First-principles data

Compound  Symmetry  System  Theory  Remark  Calculated bandgap [eV]
Cs2NaYCl6  No. 225  -  revPBE  -  5.18
NiCu3Al4  No. 47  +2.4% [100] uniaxial strain  DFT (PBEsol)  -  0.00
Sn2BiTaO6  P4/mmm  on the lattice of Pb2BiTaO6  r2SCAN meta-GGA  -  0.00
In2CO  No. 227  -  PBEsol+D3(BJ)  -  0.00
2H delafossite CuAlO2  -  -  DFT (PBE)  -  1.82
La2GeSiO7  No. 8  -  WC  -  4.16
CuI  -  isolated sheet, +3% in-plane uniaxial strain perpendicular to the shortest lattice vector, other dimensions fixed  RPBE  -  2.24
FeMn3PtNi3  No. 115  -  r2SCAN meta-GGA  -  0.00
NbPt3S6Se2  P2/m  -1% biaxial strain in the (100) plane  optB88-vdW  -  0.00
GeBi3SbTe7  No. 156  under 2 GPa  HSE06 hybrid DFT  doubtful: the step to a band edge, which was taken from another method's bands, may not hold here  0.48
ordered GeSe0.5Te0.5  No. 123  -  DFT-LDA  -  0.00
AlB2N3  No. 12  -  r2SCAN+rVV10  -  3.27